Simulation summary

BaPd2In2 (C2/m) by r2SCAN meta-GGA => energy of formation -0.67 eV/atom
C30H40Br2O2S2 (P-1) by r2SCAN+rVV10 => energy of formation -0.12 eV/atom
Cs3In2H4 (C2/c) by r2SCAN+rVV10 => energy of formation -0.21 eV/atom
ScSi (Pnma) by r2SCAN meta-GGA => energy of formation -0.86 eV/atom
Ba3Zn4Sn4 (Immm) by r2SCAN meta-GGA => energy of formation -0.55 eV/atom
CaIn2Se4 (I422) by r2SCAN+rVV10 => energy of formation -1.08 eV/atom
CsAmI3 (Cmcm) by r2SCAN+rVV10 => energy of formation -1.71 eV/atom
ScMgCo4B4 (P4/mmm) by r2SCAN meta-GGA => energy of formation -0.38 eV/atom
Fe2Ni5Rh4 (C2/m) by r2SCAN meta-GGA => energy of formation -0.04 eV/atom
Ti4MnRu3 (P4/mmm) by r2SCAN meta-GGA => energy of formation -0.66 eV/atom
Ti2RhAuAl2 (P-6m2) by r2SCAN meta-GGA => energy of formation -0.68 eV/atom
BaAg4Al9 (I4/mcm) by r2SCAN meta-GGA => energy of formation -0.14 eV/atom
type-I clathrate Sn by r2SCAN meta-GGA => energy of formation 0.04 eV/atom; vs experimental value: Sn (gray, Fd-3m): formation enthalpy = -2 kJ/mol (298.15 K)
Ba3Fe2TiO9 (P-3m1) by r2SCAN+U => energy of formation -2.56 eV/atom
Pu2Pt (Pnma) by r2SCAN meta-GGA => energy of formation -0.73 eV/atom
Ca2Pd3CuAl4 (P-4m2) by r2SCAN meta-GGA => energy of formation -0.67 eV/atom
C9H15NO7 (Cc) by r2SCAN+rVV10 => energy of formation -0.56 eV/atom
Sr2Pd4Zn3Ga (P-4m2) by r2SCAN meta-GGA => energy of formation -0.63 eV/atom
K2LiTl3I6 (C2/m) by r2SCAN+rVV10 => energy of formation -1.12 eV/atom
La4Te3S4 (C2/m) by r2SCAN+rVV10 => energy of formation -2.11 eV/atom
C14H14N2S3 (P-1) by r2SCAN+rVV10 => energy of formation 0.02 eV/atom
Sc3CoNi2 (P4/mmm) by r2SCAN meta-GGA => energy of formation -0.42 eV/atom
Sr5PbBr12 (C2/m) by r2SCAN+rVV10 => energy of formation -2.14 eV/atom
Cs2NaSbF6 (R-3m) by r2SCAN meta-GGA => energy of formation -2.77 eV/atom